Calculated properties

Calculations on Tl2TiCl2F4 [C2/m, No. 12] with r2SCAN shifted to the HSE06 gap yield a refractive index extrapolated to infinite wavelength of 1.90, a high-frequency dielectric constant of 3.62, an optical constant n at 589 nm of 1.96, a long-wavelength birefringence of 0.091, a refractive-index anisotropy at 589 nm of 0.118 and an Abbe no. of 22.
Calculations on MgSnGeBr6 [P4_2nm, No. 102] with r2SCAN+rVV10 yield an avg. Bader charge (Mg) of 1.72 e, an avg. Bader charge (Sn) of 1.23 e, an avg. Bader charge (Ge) of 1.04 e and an avg. Bader charge (Br) of -0.66 e.
Calculations on W2N3 [P31] with DFT (r2SCAN) yield a plasma frequency of 0.68 eV, a root-mean-square Fermi velocity of 2.53 ×10⁵ m/s, a product of resistivity and mean free path of 345 ×10⁻¹⁶ Ω m², an ωp,min of 0.48 eV, a maximum plasma energy ħω_p of 0.76 eV and a ρλ along the most favorable axis of 312 ×10⁻¹⁶ Ω m².
With DFT (r2SCAN), we obtain for Ba8Pt3Si43 [R32, No. 155] a shear modulus of elasticity of 58.5 GPa, a Young's modulus of 143 GPa, a Poisson's coefficient ν of 0.22, a ρ of 4.29 g/cm3, a bulk modulus B of 85.1 GPa and a universal anisotropy factor AU of 0.12.
Calculations on Hf4V3Mn5 [Amm2] with DFT (r2SCAN) yield a density of states at the Fermi level of 0.55 per eV per atom.
Calculations on La2Pt2Si [Immm] with DFT (r2SCAN) yield a resistivity × MFP, worst axis of 31.8 ×10⁻¹⁶ Ω m².
Calculations on LiLaIn2Br6 [P21/c] with r2SCAN+rVV10 yield a nearest-neighbour bond length d(Li–Br) of 2.72 Å, a nearest-neighbour bond length d(La–Br) of 2.93 Å and a nearest-neighbour bond length d(In–Br) of 3.21 Å.
Calculations on Y6Ni2Ir [Immm, No. 71] with DFT (r2SCAN) yield a plasma frequency of 1.66 eV, a root-mean-square Fermi velocity of 1.81 ×10⁵ m/s, a product of resistivity and mean free path of 35.6 ×10⁻¹⁶ Ω m², an ωp,min of 1.42 eV, a maximum plasma energy ħω_p of 1.86 eV and a ρλ along the most favorable axis of 31.2 ×10⁻¹⁶ Ω m².
Calculations on RaCuSF [P4/nmm, No. 129] with hybrid DFT (HSE06) yield a theoretical Eg of 2.65 eV.
With DFT (r2SCAN), we obtain for CoIr [Pmmn, No. 59] an avg. Bader charge (Co) of 0.36 e and an avg. Bader charge (Ir) of -0.36 e.
Calculations on Sr2CaWO6 [Pmmn, No. 59] with DFT (r2SCAN) yield a conduction-band effective mass of 1.10 m0.
Calculations on Ag2CuTaTe4 [P-42m, No. 111] with r2SCAN+SOC yield a r2SCAN-calculated gap including spin-orbit effects of 1.22 eV.
Calculations on ScMgIn [P3m1, No. 156] with DFT (r2SCAN) yield a density of states at the Fermi level of 0.52 per eV per atom.
With DFT (r2SCAN), we obtain for ScZrSe3 [C2/m, No. 12] an Im ε_inter at ħω = 3 eV of 9.0 and an Im ε_inter at ħω = 5 eV of 6.7.
With DFT (r2SCAN), we obtain for TiIrZn2 [P21/m] a per-atom electron population of the occupied Ti(3d) states of 3.1, a centre of gravity of the occupied Ti 3d states with respect to the Fermi energy of -2.42 eV, a per-atom electron population of the occupied Ir(5d) states of 8.2, a centre of gravity of the occupied Ir 5d states with respect to the Fermi energy of -3.33 eV, a per-atom electron population of the occupied Zn(3d) states of 10 and a centre of gravity of the occupied Zn 3d states with respect to the Fermi energy of -7.68 eV.
Calculations on MgVF6 [P-1, No. 2] with hybrid DFT (HSE06) yield a largest sphere-integrated V moment magnitude of 0.78 μB.
With DFT (r2SCAN), we obtain for AgPuF5 [C2/c] a net magnetization of 0.57 μB per atom.
With DFT (r2SCAN), we obtain for CrFeSb [F-43m, No. 216] a real dielectric function ε1(633 nm) of 9.4 and an absorptive part ε2 of the complex permittivity for 633 nm light of 13.
With r2SCAN+rVV10, we obtain for Ce4B4I5 [C2/m, No. 12] a net magnetization of 0.00 μB per atom.
Calculations on Ba2Cu4SnSb3 [P-4m2, No. 115] with DFT (r2SCAN) yield a per-atom electron population of the occupied Ba(5p) states of 6.0, a centre of gravity of the occupied Ba 5p states with respect to the Fermi energy of -13.49 eV, a per-atom electron population of the occupied Cu(3d) states of 9.8, a centre of gravity of the occupied Cu 3d states with respect to the Fermi energy of -2.94 eV, a per-atom electron population of the occupied Sn(5s) states of 1.7 and a centre of gravity of the occupied Sn 5s states with respect to the Fermi energy of -6.98 eV.
With DFT (r2SCAN), we obtain for Na2HgGaF8 [Cmmm, No. 65] a nearest-neighbour bond length d(Ga–F) of 1.83 Å, a nearest-neighbour bond length d(Hg–F) of 2.02 Å and a nearest-neighbour bond length d(Na–F) of 2.21 Å.
With DFT (r2SCAN), we obtain for UNi2In [Fm-3m] a reflectivity for light of wavelength 450 nm of 47 %, a reflectivity for light of wavelength 550 nm of 54 %, a reflectivity for light of wavelength 633 nm of 52 % and a reflectivity for light of wavelength 650 nm of 52 %.
With r2SCAN+U, we obtain for NiSc2B4O10 [P21/c] an electron m* at 26° relative to [101] of 5.3 m0, an electron m* at 13° relative to [10−1] of 14 m0 and an electron effective mass me* along the b direction of 21 m0.
With hybrid DFT (HSE06), we obtain for AuI7 [P-1] a theoretical Eg of 0.94 eV.